When monoclinic Ta3K2Cl9 (space group C2/m) is calculated with r2SCAN, the net magnetization is 0.0 μB/atom.

When Sr4Ti3O10 (space group I4/mmm) is calculated with r2SCAN+U+rVV10, the calculated density is 5.09 g cm⁻³ and the E_hull (compound itself excluded from the hull) is -1 meV atom⁻¹.

When Tc3Ru (space group P63/mmc) is calculated with r2SCAN, the formation energy from the elements is -0.1 eV per atom.

We ran PBEsol on the (113) surface plane of orthorhombic FeSm2Ge4 (space group Amm2) and found that its surface energy σ is 1.2 J/m2.

We ran r2SCAN on Zr2TiN3 (space group Immm) and found that its shear modulus is 161.1 GPa and its Young's modulus is 402 GPa.

When monoclinic CdCu2SiTeS3 (space group Cm) is calculated with r2SCAN, the calculated electronic band gap is 1.0 eV.

We ran r2SCAN on hexagonal Al3IrZr2 (space group P63/mmc) and found that its shear modulus is 97 GPa and its Young's modulus is 240 GPa.

We ran HSE06 on monoclinic ScY5N6 (space group C2/m) and found that its calculated electronic band gap is 1.1 eV.

We ran r2SCAN on Ba2CaO3 (space group Fddd) and found that its shear modulus is 43 GPa and its Young's modulus is 109 GPa.

We ran r2SCAN on the (010) surface plane of triclinic V2CoO6 and found that its ionization energy is 6.6 eV.

When tetragonal Ta2Te (space group P4/nmm) is calculated with r2SCAN with the coupling to phonons, the r2SCAN Sommerfeld coefficient is 15.86 mJ/(mol K²).

When the (100) surface plane of cubic NiTi2 (space group Fd-3m) is calculated with r2SCAN, the surface energy σ is 2.1 J/m2.

When C2ONCl (space group P-1) is calculated with rev-vdW-DF2, the formation energy from the elements is -0.1 eV per atom.

We ran r2SCANh on LaRhTe (space group F-43m) and found that its net magnetization is 0.0 μB/atom.

We ran AFQMC on cohesion (with the RPA's size correction) on cubic Rb3SeF (space group Pm-3m) and found that its AFQMC atomization energy per atom is 3.065 eV per atom and its fraction of the cohesive energy due to electron correlation is 35 %.

When TlSe-type InTlTe2 is calculated with HSE06+D3, the calculated smallest direct gap is 0.86 eV, the calculated band gap including spin-orbit coupling is 0.54 eV, the calculated density is 7.77 g cm⁻³ and the E_hull (compound itself excluded from the hull) is -87 meV atom⁻¹. Measurements on it find a band gap of 0.86 eV (indirect).